DFT results

Calculations on AlSnTi2 (P4/mmm) with r2SCAN yield a nearest neighbours (Al–Sn) of 2.90 Å and a nearest neighbours (Ti–Ti) of 2.90 Å.
Calculations on LaCrSi2 (Cmcm) with r2SCAN yield a plasma frequency of 2.17 eV, a rms Fermi velocity of 3.08 ×10⁵ m/s, a resistivity times mean free path of 35.2 ×10⁻¹⁶ Ω m², a lowest plasma frequency of 1.49 eV, a highest plasma frequency of 2.82 eV and a resistivity times mean free path along best axis of 22.2 ×10⁻¹⁶ Ω m².
Calculations on Cr2K2NpS6 (C2/m) with r2SCAN yield a mean Bader charge (K) of 0.82 e, a mean Bader charge (Cr) of 1.41 e, a mean Bader charge (Np) of 2.01 e and a mean Bader charge (S) of -1.08 e.
Calculations on Cu2FePd5 (Fmm2) with r2SCAN yield a resistivity times mean free path along worst axis of 16.4 ×10⁻¹⁶ Ω m² and a spin polarisation of current of 51 %.
With r2SCAN, we obtain for Ga2LaMg2Zn2 (R-3m) a reflectance (450 nm) of 58 %, a reflectance (550 nm) of 58 %, a reflectance (633 nm) of 53 % and a reflectance (650 nm) of 53 %.
With r2SCAN, we obtain for Ba2In7Zn (P-4m2) an electrons per atom (filled shells, Ba 5p) of 6.0, a band centre from the Fermi level (filled shells, Ba 5p) of -14.11 eV, an electrons per atom (filled shells, Zn 3d) of 10, a band centre from the Fermi level (filled shells, Zn 3d) of -7.33 eV, an electrons per atom (filled shells, In 5s) of 1.2 and a band centre from the Fermi level (filled shells, In 5s) of -5.72 eV.
Calculations on Au2Mg13 (P-1) with r2SCAN yield an electrons per atom (filled shells, Au 5d) of 9.8 and a band centre from the Fermi level (filled shells, Au 5d) of -5.48 eV.
Calculations on InNiZr (Pmma) with r2SCAN yield a plasma frequency of 2.63 eV, a rms Fermi velocity of 3.67 ×10⁵ m/s, a resistivity times mean free path of 26.8 ×10⁻¹⁶ Ω m², a lowest plasma frequency of 1.06 eV, a highest plasma frequency of 4.21 eV and a resistivity times mean free path along best axis of 10.5 ×10⁻¹⁶ Ω m².
Calculations on Cl3KSn (Pnma) with r²SCAN+rVV10 yield a field gradient Vzz (K) of 1.25 ×10²¹ V/m², a field gradient's asymmetry (K) of 0.77, a quadrupole coupling size (K) of 1.82 MHz, a highest NQR line (K) of 0.995 MHz, a field gradient Vzz (Sn) of -16.6 ×10²¹ V/m² and a field gradient's asymmetry (Sn) of 0.27.
Calculations on Mg6ZnMnO8 (P4/mmm) with HSE06 yield a theoretical band gap of 3.27 eV.
With r2SCAN, we obtain for AsMnNdO (P4/nmm) a nearest neighbours (Nd–O) of 2.34 Å and a nearest neighbours (Mn–As) of 2.54 Å.
Calculations on Co2Ge3O8 (C2/m) with r²SCAN+U yield a theoretical least direct gap of 2.80 eV.